DFT results

Crystal & Space group & Theory & Volume scaling exponent of the magnetic moment & Bulk modulus (K) [GPa] \\
\hline
SnVO$_{2}$ & C2/m & r²SCAN+U & 0.18 & 136 \\